First-principles data

At the PBE0-D3(BJ)//ωB97X-D3(BJ) level, gaseous BiI⁻ (doublet, anion of: bismuth monoiodide) (remark: a ground state's spin is unsure) shows a change in electronic energy from doublet to quartet of 0.08 eV. According to r2SCAN-D4//ωB97X-D3(BJ), gaseous TiS⁻ (doublet, anion of: titanium monosulfide) has a change in electronic energy from doublet to quartet of 0.21 eV. At the B2GP-PLYP-D3(BJ)//ωB97X-D3(BJ) level, gaseous Mo(CO)3(CNMe)⁺ (doublet, cation of: tricarbonyl(methyl isocyanide)molybdenum) shows a change in electronic energy from doublet to quartet of 0.48 eV. At the B2GP-PLYP-D3(BJ)//ωB97X-D3(BJ) level, gaseous Mo(CO)(PMe3)⁻ (doublet, anion of: carbonyl(trimethylphosphine)molybdenum) (remark: a ground state's spin is unsure) shows a change in electronic energy from doublet to quartet of 0.16 eV. According to ωB97M-V//ωB97X-D3(BJ), gaseous Mo(allyl)(CO) (name: (allyl)(carbonyl)molybdenum) (remark: a ground state's spin is unsure) has a change in electronic energy from doublet to quartet of 0.00 eV and an electronic energy of the sextet relative to the doublet of 0.24 eV. According to r2SCAN-D4//ωB97X-D3(BJ), gaseous Ru(chd)⁻ (doublet, anion of: (1,3-cyclohexadiene)ruthenium) has a change in electronic energy from doublet to quartet of 0.33 eV. At the B2GP-PLYP-D3(BJ)//ωB97X-D3(BJ) level, gaseous IrF2(OH)⁻ (doublet, anion of: difluoro(hydroxo)iridium) shows a change in electronic energy from doublet to quartet of 0.16 eV. At the PBE0-D3(BJ)//ωB97X-D3(BJ) level, gaseous Fe(dmbd)(CO)2⁺ (doublet, cation of: dicarbonyl(2,3-dimethylbutadiene)iron) (remark: a ground state's spin is unsure) shows a change in electronic energy from doublet to quartet of 0.20 eV.